Calculated properties

compound, space group, functional, remark, formation energy [eV per atom], lab value
Nb2Co3Ag, R-3m, PBE, -, 0.2, -
Ta3Sn, Pm-3n, PBE, -, 0.0, -
LaAlO3, Imma, LDA, doubtful: it includes the strain energy of another functional's geometry, -3.7, La2Al2O6 (R-3c): formation enthalpy -3588 kJ/mol (298 K)
ordered Sn0.5Ge0.5N, I-42d, PET-OMat-S (machine-learned potential), -, 0.3, -
GeSi2N4, I-42d, PBE, -, -0.6, -
PtCoNi2Si2, P3m1, LDA, -, -0.6, -
PtNi2, I4/mmm, r2SCAN, doubtful: it includes the strain energy of another functional's geometry, 0.0, -
PbHgSe2, P3m1, PET-MAD-S 1.6 (machine-learned potential), -, -0.3, -
Ti3ReS8, Pmm2, PBE, doubtful: it includes the strain energy of another functional's geometry, -1.0, -
Ga2Sb2PAs3, Cm, PBE+D4, doubtful: it includes the strain energy of another functional's geometry, 0.0, -
Pb3Zr2S7, I4/mmm, SevenNet-0 (machine-learned potential), -, -0.9, -
Mg2CoAg, P4/mmm, PET-OMat-S (machine-learned potential), -, 0.0, -